[hybrid DFT (HSE06)] W4Mo4Cr (Fmmm): theoretical electronic band gap = 0.00 eV
[DFT (r2SCAN)] Sn₄GeSi₇ (P1) (remark: doubtful: the average over energy may be far from the value at the Fermi level itself, and can even change the other way): electronic density of states near the Fermi level (within about 0.4 eV) = 0.064 states/eV per atom